Simulation summary

We ran r2SCAN on a Pd dopant on a Sr site (PdSr) in cubic strontium titanate (space group No. 221) (remark: the spin is unsure) and found that its number of unpaired electrons per defect of charge +2 is 0.0, its number of unpaired electrons per defect of charge +1 is 1, its number of unpaired electrons per defect of charge 0 is 0.0, its number of unpaired electrons per defect of charge -1 is 1, its number of unpaired electrons per defect of charge -2 is 0.0 and its Pd local moment for q = +1 (PAW sphere) is 0.57 Bohr magnetons.
When W in an interstitial position (Wᵢ) in Al3 In1 P4 (space group No. 215) (atomically ordered alloy) is calculated with r2SCAN (remark: the spin is unsure; a lower state may be missing), the number of unpaired electrons per defect of charge +3 is 3, the number of unpaired electrons per defect of charge +2 is 2, the number of unpaired electrons per defect of charge +1 is 1, the number of unpaired electrons per defect of charge 0 is 0.0, the W local moment for q = +3 (PAW sphere) is 2.04 Bohr magnetons and the W local moment for q = +2 (PAW sphere) is 1.36 Bohr magnetons.
We ran r2SCAN on interstitial Pd in Zn2SnO4 (space group P4122) (remark: the spin is unsure; a lower state may be missing) and found that its number of unpaired electrons per defect of charge +4 is 0.0, its number of unpaired electrons per defect of charge +3 is 1, its number of unpaired electrons per defect of charge +1 is 1, its number of unpaired electrons per defect of charge 0 is 0.0, its Pd local moment for q = +3 (PAW sphere) is 0.63 Bohr magnetons and its Pd local moment for q = +1 (PAW sphere) is 0.62 Bohr magnetons.
When B in an interstitial position (Bᵢ) in Al1 Ga3 P4 (space group No. 215) (atomically ordered alloy) is calculated with r2SCAN (remark: the spin is unsure; a lower state may be missing), the number of unpaired electrons per defect of charge +3 is 0.0, the number of unpaired electrons per defect of charge +1 is 0.0, the number of unpaired electrons per defect of charge 0 is 1, the number of unpaired electrons per defect of charge -1 is 0.0 and the B local moment for q = 0 (PAW sphere) is 0.26 Bohr magnetons.
We ran r2SCAN+rVV10 on a Sc dopant on an As site (ScAs) in monoclinic arsenic triselenide (space group No. 14) (site 4e (3 × Se, mean bond length 2.42 Å)) and found that its number of unpaired electrons per defect of charge +2 is 0.0, its number of unpaired electrons per defect of charge 0 is 0.0, its number of unpaired electrons per defect of charge -1 is 1 and its Sc local moment for q = -1 (PAW sphere) is 0.03 Bohr magnetons.
When Pd on Ti's site in Pb2ZrTiO6 (space group R3m) is calculated with r2SCAN (remark: the spin is unsure), the number of unpaired electrons per defect of charge 0 is 0.0, the number of unpaired electrons per defect of charge -1 is 1, the number of unpaired electrons per defect of charge -2 is 2, the number of unpaired electrons per defect of charge -4 is 0.0, the Pd local moment for q = -1 (PAW sphere) is 0.63 Bohr magnetons and the Pd local moment for q = -2 (PAW sphere) is 1.36 Bohr magnetons.
We ran r2SCAN+rVV10 on an Ir dopant on a Mg site (IrMg) in Cd1 Mg3 Te4 (space group No. 215) (atomically ordered alloy) (remark: the spin is unsure) and found that its number of unpaired electrons per defect of charge +2 is 1, its number of unpaired electrons per defect of charge 0 is 3, its number of unpaired electrons per defect of charge -1 is 2, its Ir local moment for q = +2 (PAW sphere) is 0.48 Bohr magnetons, its Ir local moment for q = 0 (PAW sphere) is 1.68 Bohr magnetons and its Ir local moment for q = -1 (PAW sphere) is 1.22 Bohr magnetons.
When a Zr dopant on a Zn site (ZrZn) in zinc-blende ZnS is calculated with r2SCAN (remark: the spin is unsure), the number of unpaired electrons per defect of charge +2 is 0.0, the number of unpaired electrons per defect of charge +1 is 1, the number of unpaired electrons per defect of charge 0 is 2, the Zr local moment for q = +1 (PAW sphere) is 0.64 Bohr magnetons and the Zr local moment for q = 0 (PAW sphere) is 1.14 Bohr magnetons.
We ran r2SCAN on Cr in an interstitial position (Crᵢ) in Mg1 Se4 Zn3 (space group No. 215) (atomically ordered alloy) (remark: a lower state may be missing) and found that its number of unpaired electrons per defect of charge +2 is 4, its number of unpaired electrons per defect of charge +1 is 5, its Cr local moment for q = +2 (PAW sphere) is 3.41 Bohr magnetons and its Cr local moment for q = +1 (PAW sphere) is 3.70 Bohr magnetons.
When an Au dopant on a Ga site (AuGa) in Al1 As8 Ga7 (space group No. 216) (ordered compound, not a random alloy, Wyckoff site 4a, 4 × As at d_avg = 2.46 Å) is calculated with r2SCAN (remark: the spin is unsure), the number of unpaired electrons per defect of charge 0 is 2, the number of unpaired electrons per defect of charge -1 is 1, the number of unpaired electrons per defect of charge -2 is 0.0 and the Au local moment for q = -1 (PAW sphere) is 0.15 Bohr magnetons.
When an O dopant on a Te site (OTe) in alpha-germanium telluride is calculated with r2SCAN+rVV10, the number of unpaired electrons per defect of charge 0 is 0.0, the number of unpaired electrons per defect of charge -3 is 1, the number of unpaired electrons per defect of charge -4 is 0.0 and the O local moment for q = -3 (PAW sphere) is 0.02 Bohr magnetons.
When a N dopant on an O site (NO) in rhombohedral barium titanate is calculated with r2SCAN (remark: the spin is unsure), the number of unpaired electrons per defect of charge +5 is 0.0, the number of unpaired electrons per defect of charge +4 is 1, the number of unpaired electrons per defect of charge +3 is 0.0, the number of unpaired electrons per defect of charge +1 is 2, the number of unpaired electrons per defect of charge 0 is 1 and the number of unpaired electrons per defect of charge -1 is 0.0.
When K in an interstitial position (Kᵢ) in HZO (space group No. 4) (atomically ordered alloy) is calculated with r2SCAN (remark: a lower state may be missing), the number of unpaired electrons per defect of charge +1 is 0.0 and the number of unpaired electrons per defect of charge 0 is 1.
When Br on F's site in CaF2 (space group Fm-3m) is calculated with r2SCAN, the number of unpaired electrons per defect of charge +2 is 0.0, the number of unpaired electrons per defect of charge +1 is 1, the number of unpaired electrons per defect of charge 0 is 0.0, the number of unpaired electrons per defect of charge -1 is 1, the Br local moment for q = +1 (PAW sphere) is 0.50 Bohr magnetons and the Br local moment for q = -1 (PAW sphere) is 0.00 Bohr magnetons.
We ran r2SCAN+rVV10 on a Pd dopant on a Ga site (PdGa) in Al1 Ga1 Sb2 (space group No. 115) (atomically ordered alloy) (remark: the spin is unsure) and found that its number of unpaired electrons per defect of charge -2 is 1 and its Pd local moment for q = -2 (PAW sphere) is 0.25 Bohr magnetons.
When an As dopant on an Al site (AsAl) in Al3 Ga1 P4 (space group No. 215) (atomically ordered alloy) is calculated with r2SCAN, the number of unpaired electrons per defect of charge +2 is 0.0, the number of unpaired electrons per defect of charge +1 is 1, the number of unpaired electrons per defect of charge 0 is 0.0 and the As local moment for q = +1 (PAW sphere) is 0.08 Bohr magnetons.